Simulation summary

DFT-PBEsol gives Ti2Rh6B (space group Fm-3m) a rise of the phonon-limited resistivity with temperature at 300 K of 0.37 % per K. DFT (r2SCAN) predicts that NiSi4P3 (space group Pmn2_1) has a calculated band gap of 0.0 eV.